When monoclinic AmNa5O6 [C2/m] is calculated with r2SCAN meta-GGA, the mean net atomic charge of Na from Bader analysis is 0.87 e, the mean net atomic charge of Am from Bader analysis is 2.51 e and the mean net atomic charge of O from Bader analysis is -1.14 e.
When triclinic C7H15ClN2O4 [P1] is calculated with r²SCAN+rVV10, the mean net atomic charge of C from Bader analysis is 0.21 e, the mean net atomic charge of H from Bader analysis is 0.11 e, the mean net atomic charge of O from Bader analysis is -1.06 e, the mean net atomic charge of N from Bader analysis is -1.11 e and the mean net atomic charge of Cl from Bader analysis is 3.30 e.
We ran r²SCAN+rVV10 on trigonal BiCdSb [P3m1] and found that its mean net atomic charge of Cd from Bader analysis is 0.18 e, its mean net atomic charge of Bi from Bader analysis is 0.08 e and its mean net atomic charge of Sb from Bader analysis is -0.25 e.
When orthorhombic Al2SrTe2Se2 [Cccm] is calculated with r²SCAN+rVV10, the mean net atomic charge of Sr from Bader analysis is 1.54 e, the mean net atomic charge of Al from Bader analysis is 2.13 e, the mean net atomic charge of Te from Bader analysis is -1.39 e and the mean net atomic charge of Se from Bader analysis is -1.51 e.
When ω-tungsten diboride is calculated with r2SCAN meta-GGA, the mean net atomic charge of W from Bader analysis is 1.06 e and the mean net atomic charge of B from Bader analysis is -0.53 e.
When trigonal Ta10Ge6B [P-31m] is calculated with r2SCAN meta-GGA, the mean net atomic charge of Ta from Bader analysis is 0.93 e, the mean net atomic charge of Ge from Bader analysis is -1.27 e and the mean net atomic charge of B from Bader analysis is -1.71 e.
We ran r²SCAN+U on Ba2Ac2Mn4O11 [Cmmm] and found that its mean net atomic charge of Ba from Bader analysis is 1.58 e, its mean net atomic charge of Mn from Bader analysis is 1.76 e, its mean net atomic charge of Ac from Bader analysis is 2.26 e and its mean net atomic charge of O from Bader analysis is -1.34 e.
We ran r2SCAN meta-GGA on orthorhombic ZnAuLa [Pnma] and found that its mean net atomic charge of La from Bader analysis is 1.50 e, its mean net atomic charge of Au from Bader analysis is -1.40 e and its mean net atomic charge of Zn from Bader analysis is -0.11 e.